{"formula": "alpha-cristobalite SiO2 (101) surface carrying 4.9 × 10¹⁴ single silanols/cm²", "case": "band of the torsion of OH bonded to Si (mixed with the bend of OH bonded to Hf; the lower in wavenumber of 2 such; one mode per cell) at the reacting site after the step Hf-O-H* + InMe3 → Hf-O-InMe2* + CH4 (earlier: HfCl4 binds at O-H and loses Cl as HCl, then H2O replaces the grafted group's Cl with OH, releasing HCl (three times)), cell covering 1.6 square nanometres", "xc": "GGA-PBEsol", "remark": "such values missed their lab check in r2SCAN+rVV10; noisy force constants; the product may have lower forms", "wave number (harmonic) [cm^-1]": 870}
{"formula": "GaN (gallium nitride)", "case": "pair made of an In-on-Ga substitution and an interstitial F atom, charge -1, Cs symmetry, local vibrational mode: the 2nd highest of 7 found about its light atoms, mostly of atoms other than the defect's F", "xc": "RPBE at r2SCAN's lattice", "remark": "further local modes may be missing", "wave number within the harmonic approximation [cm^-1]": 813}
{"formula": "Rh(111) (clean)", "case": "band of the Mo-Cl stretch of Cl bonded to Mo (one mode per cell) at the reacting site after the step MoO2Cl2 → MoO2Cl* + Cl*, cell covering 1.0 square nanometres", "xc": "r2SCAN+rVV10", "remark": "such values missed their lab check in r2SCAN+rVV10; the product may have lower forms", "wave number (harmonic) [cm^-1]": 413}
{"formula": "amorphous HfO2 slab bearing 6.7 OH per square nanometer of surface", "case": "loss peak (mostly the O-H stretch of weakly hydrogen-bonded OH bonded to two Hf; the lower in wavenumber of 2 such) in the infrared difference spectrum (after less before, reacting groups only, field normal to the surface, 20 cm-1 line width) of the step O-HfCl3* + H2O → O-HfCl2(OH)* + HCl (earlier: HfCl4 binds at O-H and loses Cl as HCl), cell covering 1.2 square nanometres", "xc": "r2SCAN+rVV10", "remark": "such values missed their lab check in r2SCAN+rVV10; one small patch, and a learned potential made the glass; the product may have lower forms", "wave number (harmonic) [cm^-1]": 3674}
{"formula": "bare Ir(111)", "case": "band of the symmetric Pt-C stretch of CH3 bonded to Pt (one mode per cell) at the reacting site after the step Pt(MeCp)Me3 → Pt(MeCp)Me2* + Me*, 1.0 nm² cell", "xc": "GGA-PBEsol", "remark": "such values missed their lab check in r2SCAN+rVV10; other bonds also changed, which the equation doesn't show; the product may have lower forms", "wave number (harmonic) [cm^-1]": 520}
{"formula": "3C-silicon carbide", "case": "pair made of a B-on-Si substitution and an O-on-C substitution, 3C polytype, charge +1, C3v symmetry, local vibrational mode: the only one, mostly of atoms other than the defect's B and O, 2-fold degenerate, in a phonon gap", "xc": "HSE06 at r2SCAN's lattice", "remark": "its lab check passed, but had no case like this", "wave number within the harmonic approximation [cm^-1]": 706}
{"formula": "GaAs (gallium arsenide)", "case": "pair made of a Si-on-Ga substitution and an As monovacancy, charge 0, Cs symmetry, local vibrational mode: the 3rd highest of 3", "xc": "PBEsol at r2SCAN's lattice", "remark": "may lie within the host's longitudinal optical band", "ω_harm (64-site cell, 1 k-point) [cm^-1]": 282}
{"formula": "bare Al(111)", "case": "band of the rock of CH3 bonded to N (the 2nd highest in wavenumber of 3 such; 4 modes per cell) at the reacting site after the step Hf(NMe2)4 → Hf(NMe2)3* + NMe2*, 1.1 nm² cell", "xc": "rev-vdW-DF2", "remark": "such values missed their lab check in r2SCAN+rVV10; the product may have lower forms", "intensity-weighted band centre (harmonic) [cm^-1]": 1108}
{"formula": "hydroxylated α-Al2O3(0001), with 15.3 bridging OH per nm²", "case": "band of the Al-O stretch of OH bonded to two Al (mixed with the bend of OH bonded to two Al; 3 modes per cell) at the reacting site after the step O-H* + MoCl5 → O-MoCl4* + HCl, 1.4 nm² cell", "xc": "rev-vdW-DF2", "remark": "such values missed their lab check in r2SCAN+rVV10; the product may have lower forms; less sure, as it couples to atoms that were held", "intensity-weighted band centre (harmonic) [cm^-1]": 705}
{"formula": "Ge (germanium)", "case": "pair made of a substitutional P dopant and a substitutional Sn dopant, at the measured lattice, charge +1, C3v symmetry, local vibrational mode: the 2nd highest of 2", "xc": "GGA-PBEsol", "ω_harm (64-site cell, 1 k-point) [cm^-1]": 336}
{"formula": "rutile titanium dioxide", "sg": "P42/mnm", "case": "pair made of a Ti monovacancy and an interstitial H atom, charge -3, Cs symmetry, local vibrational mode: the highest of 2, mainly a stretch of O-H", "xc": "PBEsol at r2SCAN's lattice", "remark": "the perfect host has unstable modes in r2SCAN", "wave number within the harmonic approximation [cm^-1]": 3456}
{"formula": "2H-tungsten diselenide", "case": "pair made of a N-on-Se substitution and a N-on-Se substitution, 2H polytype, at the measured lattice, charge 0, Cs symmetry, local vibrational mode: the 2nd highest of 8, shared by the defect's N and N", "xc": "HSE", "wave number within the harmonic approximation [cm^-1]": 609}
{"formula": "amorphous InGaZnO4 slab bearing 6.9 OH per square nanometer of surface", "case": "band of the scissor of SiH2 bonded to two O (one mode per cell) at the reacting site after the step O-SiH2(NHtBu)* + H2O → O-SiH2(OH)* + tBuNH2 (earlier: SiH2(NHtBu)2 binds at O-H and loses NHtBu as tBuNH2), cell covering 1.2 square nanometres", "xc": "r2SCAN+rVV10", "remark": "such values missed their lab check in r2SCAN+rVV10; one small patch, and a learned potential made the glass; the product may have lower forms", "wave number (harmonic) [cm^-1]": 971, "harmonic wavenumber with deuterium substituted for hydrogen [cm^-1]": 713}
{"formula": "InP (indium phosphide)", "case": "Li-on-In substitution, charge -2, Td symmetry, local vibrational mode: the 2nd highest of 3, mostly of atoms other than the defect's Li, in a phonon gap", "xc": "r²SCAN", "remark": "its lab check passed, but had no case like this", "wave number within the harmonic approximation [cm^-1]": 266, "ω_harm (64-site cell, 1 k-point) [cm^-1]": 264}
{"formula": "beta-gallium oxide", "case": "pair made of a Be-on-Ga substitution and a Si-on-Ga substitution, charge 0, at a 4-fold site of Ga, C1 symmetry, local vibrational mode: the highest of 4, mainly a stretch of O-Si", "xc": "RPBE at r2SCAN's lattice", "remark": "its lab check passed, but had no case like this", "wave number within the harmonic approximation [cm^-1]": 892}
{"formula": "monoclinic zirconia", "case": "pair made of a Ga-on-Zr substitution and a N-on-O substitution, charge +4, at a 3-fold site of O, C1 symmetry, local vibrational mode: the 2nd highest of 3, mainly a stretch of O-N", "xc": "PBEsol at r2SCAN's lattice", "remark": "its lab check passed, but had no case like this; the structure may be metastable in r2SCAN", "wave number within the harmonic approximation [cm^-1]": 1305}
{"formula": "β-phase Si3N4 (0001) surface with areal densities of 6.0 NH2/nm² and 6.0 NH/nm²", "case": "band of the bend of NH bonded to Mo and N (mixed with the motion of the slab's own bonds; the lower in wavenumber of 2 such; 2 modes per cell) at the reacting site after the step N-MoF5* + N2H4 → N-MoF4(NHNH2)* + HF (earlier: MoF6 binds at N-H and loses F as HF; one surface proton had also moved), cell covering 1.5 square nanometres", "xc": "rev-vdW-DF2", "remark": "such values missed their lab check in r2SCAN+rVV10; the product may have lower forms; less sure, as it couples to atoms that were held", "intensity-weighted band centre (harmonic) [cm^-1]": 666}
{"formula": "Ru(0001) (clean)", "case": "band of the umbrella of CH3 bonded to N (mixed with the antisymmetric deformation of CH3 bonded to Si; 2 modes per cell) at the reacting site after the step SiMe3* → SiMe2* + Me* (earlier: SiMe3(NMe2) dissociates at its bond to NMe2), cell covering 1.0 square nanometres", "xc": "rev-vdW-DF2", "remark": "such values missed their lab check in r2SCAN+rVV10; the product may have lower forms", "intensity-weighted band centre (harmonic) [cm^-1]": 1399}
{"formula": "AlN (aluminum nitride)", "case": "pair made of a C-on-N substitution and a C-on-N substitution, charge +3, Cs symmetry, local vibrational mode: the only one, mainly a stretch of C-C", "xc": "PBEsol at r2SCAN's lattice", "wave number within the harmonic approximation [cm^-1]": 1404}
{"formula": "GaP (gallium phosphide)", "case": "native P interstitial, charge -1, C2 symmetry, local vibrational mode: the 3rd highest of 4 found about its light atoms, in a phonon gap", "xc": "r²SCAN", "remark": "its lab check passed, but had no case like this", "wave number within the harmonic approximation [cm^-1]": 301, "ω_harm (64-site cell, 1 k-point) [cm^-1]": 296}
{"formula": "Si0.5Ge0.5(100), with OH on each dimer's Si and H on its Ge, on alternate sides of the row", "case": "gain peak (mostly the antisymmetric deformation of CH3 bonded to N; the higher in wavenumber of 2 such) in the infrared difference spectrum (after less before, reacting groups only, field normal to the surface, 20 cm-1 line width) of the step O-H* + Hf(NMe2)4 → O-Hf(NMe2)3* + HNMe2, 1.2 nm² cell", "xc": "r2SCAN+rVV10", "remark": "one random arrangement of the alloy; the product may have lower forms", "wave number (harmonic) [cm^-1]": 1485}
{"formula": "Si (001) (2×1 phase, H-capped elsewhere)", "case": "band of the umbrella of GeH3 bonded to Sn (one mode per cell) at the reacting site after the step Ge2H6(g) → GeH3* + GeH3* (at the two atoms of one dimer (bare Si and bare Sn)), cell covering 2.4 square nanometres", "xc": "r2SCAN+rVV10", "remark": "the product may have lower forms", "wave number (harmonic) [cm^-1]": 755, "harmonic wavenumber with deuterium substituted for hydrogen [cm^-1]": 542}
{"formula": "Mo(110) (clean)", "case": "band of the umbrella of CH3 bonded to Al and Mo (one mode per cell) at the reacting site after the step AlMe3 → AlMe2* + Me*, cell covering 1.1 square nanometres", "xc": "r2SCAN+rVV10", "remark": "such values missed their lab check in r2SCAN+rVV10; the product may have lower forms", "wave number (harmonic) [cm^-1]": 1223, "harmonic wavenumber with deuterium substituted for hydrogen [cm^-1]": 923}
{"formula": "ZnO (zinc oxide)", "case": "pair made of a N-on-O substitution and a Zn monovacancy, charge +1, C1 symmetry, local vibrational mode: the 2nd highest of 3, in a phonon gap", "xc": "PBEsol at r2SCAN's lattice", "remark": "its lab check passed, but had no case like this; the defect's name may not fit its relaxed structure", "wave number within the harmonic approximation [cm^-1]": 356}